Simulation summary

| crystal | symmetry | case | theory | calculated band gap [eV] | measured |
|---|---|---|---|---|---|
| TaRu | P4/mmm | at 4 GPa | MS-B86bl | 0.0 | - |
| tin dioxide (SnO2) | I4/m | +1.12% shear strain between [100] and [001] | GW (G0W0@r2SCAN) | 3.9 | unstrained SnO2 (tetragonal, P42/mnm): band gap = 3.6 eV |